1. gaseous SbMe2(NCO), name: (isocyanato)dimethylantimony: ωB97M-V//ωB97X-D3(BJ) Sb 5p share of the orbital emptied by vertical ionization 45 %, C 2p share of the orbital emptied by vertical ionization 16 %, Sb 5s share of the orbital emptied by vertical ionization 15 %, N 2p share of the orbital emptied by vertical ionization 12 %, O 2p share of the orbital emptied by vertical ionization 5 %, H 1s share of the orbital emptied by vertical ionization 4 %
2. pseudomorphic In<sub>0.5</sub>Ga<sub>0.5</sub>P/GaAs(001), mean line of the regular Ga atoms inside the GaAs in a stack: PBEsol on HSE06 geometries (remark: one small model of the interface; the alloy is an ordered stand-in) standard deviation over atoms of the initial-state Ga 2p shift 0.01 eV